Simulation summary

1. amorphous HfO2 with 6.7 OH per nm², reaction Ru(tmm)(CO)3 → Ru(tmm)(CO)2* + CO (Ru(tmm)(CO)3 = tricarbonyl(trimethylenemethane)ruthenium) at a full inhibitor layer of trimethoxy(propyl)silane (bound by Si(nPr)(OMe)3 + H* → SiC5H13O2* + CH4O; 2.5 per nm²), less one molecule per cell,, 1.19 nm² cell, gas at 10 Pa: transition-state theory on ωB97M-V//r2SCAN+rVV10 (remark: not checked against measurements; one patch of a glass that a learned potential made; with estimated vibrations) log10 of the net rate per site in s⁻¹ at 150 °C, for this reaction in the absence of competing ones -12.9, log10 of the net rate per site in s⁻¹ at 250 °C, for this reaction in the absence of competing ones -10.5, log10 of the net rate per site in s⁻¹ at 350 °C, for this reaction in the absence of competing ones -8.9
2. a-Si3N4 surface bearing 4.3 NH2 groups and 4.3 NH groups per nm², reaction [C2HN3]H* + RuO4 → [C2HN3]ORuO2(OH)* at a full inhibitor layer of 1,2,4-triazole (bound by triazole + NH2* → C2H2N3* + NH3; 3.4 per nm²), less one molecule per cell,, surface cell area 1.16 nm², p = 10 Pa: transition-state theory on rev-vdW-DF2//r2SCAN+rVV10 (remark: not checked against measurements; its edge-sharing tetrahedra may be unusually reactive; one patch of a glass that a learned potential made; the slab has a lower form; with estimated vibrations) log10 of the net rate per site in s⁻¹ at 150 °C, for this reaction in the absence of competing ones -6.7, log10 of the net rate per site in s⁻¹ at 250 °C, for this reaction in the absence of competing ones -5.3, log10 of the net rate per site in s⁻¹ at 350 °C, for this reaction in the absence of competing ones -4.4
3. amorphous Al2O3 with 7.2 OH per nm², reaction ZnEt2 → ZnEt* + Et* (ZnEt2 = diethylzinc), 1.11 nm² cell, gas at 10 Pa: transition-state theory on rev-vdW-DF2//r2SCAN+rVV10 (remark: this method missed its lab check on sticking probabilities; a higher saddle may lie on the way; a lower path may exist; one patch of a glass that a learned potential made; other bonds change too; the product can fall back, so it assumes a further step that takes 1 s; the product is barely a minimum; the slab has a lower form; with estimated vibrations) log10 of the net rate per site in s⁻¹ at 150 °C, for this reaction in the absence of competing ones -18.9, log10 of the net rate per site in s⁻¹ at 250 °C, for this reaction in the absence of competing ones -18.1, log10 of the net rate per site in s⁻¹ at 350 °C, for this reaction in the absence of competing ones -17.5, log10 of the net rate per site in s⁻¹ at 450 °C, for this reaction in the absence of competing ones -17.0
4. pristine Ru(0001), reaction Hf(NMe2)4 → Hf(NMe2)3* + NMe2* (Hf(NMe2)4 = tetrakis(dimethylamido)hafnium) at a full inhibitor layer of CF3COOH (bound by CF3COOH → C2O2F3* + ½ H2; 6.3 per nm²), less one molecule per cell,, surface cell area 1.57 nm², p = 10 Pa: transition-state theory on r2SCAN+rVV10 (remark: not checked against measurements; the adsorbed precursor is ionized, so this holds only at about one per cell; the inhibitors move aside, over an unknown barrier; with estimated vibrations) log10 of the net rate per site in s⁻¹ at 150 °C, for this reaction in the absence of competing ones -15.4, log10 of the net rate per site in s⁻¹ at 250 °C, for this reaction in the absence of competing ones -13.7, log10 of the net rate per site in s⁻¹ at 350 °C, for this reaction in the absence of competing ones -12.6